DFT results

Ag1 Ba2 Co1 S4 (P21/m) / r2SCAN+rVV10 / density 4.89 g/cm3 / energy relative to competing phases 57 meV/atom / cohesive energy 4.49 eV atom⁻¹ / electronic density of states at the Fermi level N(EF) 0.60 per eV per atom
B8 Mg1 Y1 (Cmmm) / r²SCAN / density 3.35 g/cm3 / energy relative to competing phases 62 meV/atom / cohesive energy 5.89 eV atom⁻¹ / electronic density of states at the Fermi level N(EF) 0.11 per eV per atom
Ag1 Bi1 Li2 O4 (P2/m) / r²SCAN / density 5.66 g/cm3 / cohesive energy 3.71 eV atom⁻¹
Na2 S3 Ti1 (C2/m) / r2SCAN+rVV10 / density 2.74 g/cm3 / energy relative to competing phases -45 meV/atom / cohesive energy 4.25 eV atom⁻¹
F5 Hg1 Ni1 (Immm) / r2SCAN+U / density 5.95 g/cm3 / electronic density of states at the Fermi level N(EF) 0.113 per eV per atom
KZnAs (P-6m2) / r²SCAN / density 3.76 g/cm3 / energy relative to competing phases 9 meV/atom / cohesive energy 2.33 eV atom⁻¹
Ge1 Hg1 Sr1 (P63mc) / GGA-PBE / density 7.24 g/cm3 / energy relative to competing phases -5 meV/atom / cohesive energy 2.34 eV atom⁻¹ / electronic density of states at the Fermi level N(EF) 0.08 per eV per atom
C2 Re1 Y2 (Pnma) / r²SCAN / density 7.75 g/cm3 / energy relative to competing phases -85 meV/atom / cohesive energy 6.75 eV atom⁻¹ / electronic density of states at the Fermi level N(EF) 0.38 per eV per atom
Co1 Mn5 N4 (P4/mmm) / r²SCAN / density 6.29 g/cm3 / energy relative to competing phases 39 meV/atom / cohesive energy 4.49 eV atom⁻¹ / electronic density of states at the Fermi level N(EF) 0.29 per eV per atom
Be2 Li10 O7 (C2) / GGA-PBE / density 1.98 g/cm3 / cohesive energy 4.37 eV atom⁻¹
O7 Ta10 (I4/mmm) / GGA-PBE / density 13.92 g/cm3 / cohesive energy 7.66 eV atom⁻¹ / electronic density of states at the Fermi level N(EF) 0.39 per eV per atom
LiGdTl (P63/mmc) / GGA-PBE / density 8.26 g/cm3 / energy relative to competing phases 0 meV/atom / cohesive energy 2.73 eV atom⁻¹ / electronic density of states at the Fermi level N(EF) 1.02 per eV per atom